Computed values

r2SCAN+rVV10 run on SiO2(101) (α-cristobalite, 4.9 single silanols/nm²), reaction Mg-O-H* + AlMe3 → Mg-O-AlMe2* + CH4 (next cycle's ligand exchange; following O-H* + MgCp2 → O-Mg(C5H5)* + CpH and then O-Mg(C5H5)* + H2O → O-Mg(OH)* + CpH; the grafted Mg is bonded to two O and one OH of the surface), A_cell = 1.63 nm² (remark: other bonds change too; the reference surface relaxed to a lower form; the starting fragment isn't quite the equation's; the surface rearranged as it relaxed) finished: zero-point correction to the activation barrier (from the adsorbed state) = -0.09 eV
r2SCAN+rVV10 run on slab of Si(110) whose top-layer atoms are each capped with one H, etch step (*Si)(*SiH)2Si(NH2) + H2O(g) → (*Si)(*SiH)Si(NH2)(OH) + *SiH2 (H2O breaking the Si-Si chain bond), A_cell = 1.25 nm² finished: zero-point correction to the activation barrier (from the adsorbed state) = -0.11 eV, zero-point correction to the transition-state energy (relative to the separated reactants) = -0.03 eV, zero-point correction to the adsorption energy before reaction = 0.08 eV, zero-point correction to the reaction energy (from the separated reactants to the product) = 0.07 eV
r2SCAN+rVV10 run on Ge(100)-(2×1), with one I on each dimer atom, etch step Cl2(g) → Cl (on a further I) + Cl (on the site's own Ge), with none of the surface's bonds parted, and I-I formed (the first reaction of Cl2 near the Ge-Ge dimer bond of (*Ge)2(*GeI)GeI), 1.28 nm² cell finished: zero-point correction to the activation barrier (from the adsorbed state) = 0.00 eV, zero-point correction to the transition-state energy (relative to the separated reactants) = 0.01 eV, zero-point correction to the adsorption energy before reaction = 0.01 eV, zero-point correction to the reaction energy (from the separated reactants to the product) = 0.01 eV
r2SCAN+rVV10 run on OH/H-terminated AlN(10-10), with one OH per surface Al and one H per surface N, reaction O-H* + SiH3(NiPr2) → O-SiH3* + HNiPr2 (first ligand exchange), in-plane supercell area 0.93 nm² (remark: the saddle may be that of another motion) finished: zero-point correction to the activation barrier (from the adsorbed state) = 0.03 eV, zero-point correction to the transition-state energy (relative to the separated reactants) = 0.05 eV
r2SCAN+rVV10 run on amorphous Si3N4 functionalized with NH2 (4.3/nm²) and NH (4.3/nm²), etch step (*N)3SiF + HCl(g) → (*N)2SiClF + *NH (HCl breaking the Si-N back bond), cleavage of the 1.73 Å bond of the Si initially coordinated by F at 1.60 Å and N at 1.73, 1.76 and 1.78 Å, cell area 1.16 nm² (remark: a proton is already shared or passed in the adsorbed state; one patch of a glass that a learned potential made; one site of one small amorphous model; the surface is metastable, as it has a lower form) finished: zero-point correction to the activation barrier (from the adsorbed state) = -0.04 eV, zero-point correction to the adsorption energy before reaction = 0.18 eV
r2SCAN+rVV10 run on otherwise H-terminated 3C-SiC(001)-(2×1) surface, reaction NH2* → NH* + H* (decomposition of an adsorbed fragment; the group's H moves to a surface Si atom that is bonded to its site) at the two atoms of one dimer (Si-NH2 and bare Si), in-plane supercell area 1.52 nm² (remark: the reference surface relaxed to a lower form) finished: zero-point correction to the activation barrier = -0.23 eV
r2SCAN+rVV10 run on Ru(10-10) with a terrace Cl density of 1.1 per nm², etch step *RuCl + *Cl → RuCl2(g) (the Ru is an adatom, and takes Cl from the terrace), 0.92 nm² slab cell (remark: r2SCAN+rVV10's magnetism here may be an artefact; the saddle may be that of another motion) finished: zero-point correction to the activation barrier = -0.01 eV
r2SCAN+rVV10 run on fluorinated β-Ga2O3 (010) surface with an F coverage of 11.6 nm⁻², ligand transfer F* + TiBr4 → Br* + TiFBr3, which hands Br to a top Ga atom (originally bonded to 3 F and 2 O), 1.37 nm² slab cell (remark: the surface is metastable, as it has a lower form) finished: zero-point correction to the activation barrier (from the adsorbed state) = 0.01 eV, zero-point correction to the transition-state energy (relative to the separated reactants) = 0.03 eV, zero-point correction to the adsorption energy before reaction = 0.02 eV, zero-point correction to the reaction energy (from the separated reactants to the separated products) = 0.01 eV